Calculated properties

Formula & Space group & Case & Method & E_vac − EF [eV] \\
\hline
ZrSc3P4 & #65 & (201) face & DFT (r2SCAN) & 3.93 \\
Ta3Nb & Fm-3m & (110) surface & r2SCAN+rVV10 & 4.87 \\
CoFeMn & #11 & (010) face & DFT (r2SCAN) & 4.52 \\
AlZn2Zr & #123 & (212) face & DFT-PBEsol & 4.06 \\
Sc2GeTe & #166 & (10-17) face & DFT (r2SCAN) & 4.47 \\
RaRhAl4 & Pmma & (001) surface & DFT (r2SCAN) & 1.79 \\
vulcanite CuTe & - & (001) face & r2SCAN+rVV10 & 4.66 \\
CoNi & Pmma & (111) surface & DFT (r2SCAN) & 4.76 \\
Ni7PdSi8 & P-1 & (001) surface, no spin & DFT (r2SCAN) & 4.79 \\
CuPdSc3 & #129 & (110) face & DFT (r2SCAN) & 3.42 \\
PtNi3Mg2 & #166 & (10-17) face & DFT (r2SCAN) & 4.02 \\
Fe3ScSi2 & #191 & (21-30) face & DFT (r2SCAN) & 3.82 \\
Re3B4 & P63/mmc & (20-21) surface & DFT (r2SCAN) & 4.81 \\
Ga2PtK & #14 & (10-1) face & r2SCAN+rVV10 & 3.12 \\
Al4GaTi2Ge & #12 & (112) face & DFT (r2SCAN) & 4.23 \\
CsCl-type FeTi & - & (110) face, spin-paired calculation & DFT (r2SCAN) & 4.53 \\